- Co at the Σ3 (111)[1-10] symmetric tilt grain boundary (coherent twin) in fcc Rh, substituting for Rh, 1.33 solute atoms per nm²: PBEsol + Landauer transport (remark: the same calculation in r2SCAN missed its lab check on pure metals' clean boundaries; what a magnetic solute adds depends strongly on the functional; may not be converged) specific resistance of one spin channel alone (spin up) 0.256 fΩ m², specific resistance of one spin channel alone (spin down) 0.191 fΩ m²
- CoSi(001)/TaN(111)/CoSi(001) junction with B20 CoSi leads and 7 atomic planes of N-terminated rock-salt TaN, bottom layer first, near-coincidence cell with 5, 12 and 5 surface unit cells, strain no more than 2.7%, twist angles between neighbouring crystals' close-packed directions θ_1 = 7°, θ_2 = 7°: PBEsol + Landauer transport (remark: the same calculation in r2SCAN missed its lab check on sharp joins of pure metals; an idealized interface; a layer is distorted or partly rebuilt; sensitive to the cell, as the crystal has few channels; its magnetic state is unsure) specific resistance of one spin channel alone (spin up) 167 fΩ m², specific resistance of one spin channel alone (spin down) 167 fΩ m²
- Co substituting for Ni at the Σ3 (111)[1-10] symmetric tilt grain boundary in CsCl-type NiAl, 1.76 solute atoms per nm²: PBEsol + Landauer transport (remark: the same calculation in r2SCAN missed its lab check on pure metals' clean boundaries; what a magnetic solute adds depends strongly on the functional; the functionals differ on the solute's moment; may not be converged; its magnetic state is unsure) specific resistance of one spin channel alone (spin up) 1.46 fΩ m², specific resistance of one spin channel alone (spin down) 1.46 fΩ m²